1. C9H9BrN2O4 (P-1): r2SCAN+rVV10 average QTAIM charge of C 0.55 e, average QTAIM charge of H 0.32 e, average QTAIM charge of O -1.25 e, average QTAIM charge of N -1.35 e, average QTAIM charge of Br -0.05 e
2. Li5 Mn1 N4 (Pmmn): r²SCAN average QTAIM charge of Li 0.87 e, average QTAIM charge of Mn 1.61 e, average QTAIM charge of N -1.49 e